DD-PBE0 on HSE06 geometries gives C on N's site next to Y on Al's site in wurtzite AlN (space group P63mc) (charge 0, spin 1/2, about C3v symmetry, nucleus: Al with 3 N at 1.88 to 1.89 Å and 1 C at 1.94 Å, 1.94 Å from the atom with the most spin, mean of 3 alike) (remark: the isotropic part lacks core polarization) a ²⁷Al isotropic hyperfine coupling constant of -28.7 MHz and a ²⁷Al anisotropic hyperfine constant b (A∥ = a + 2b) of 1.34 MHz.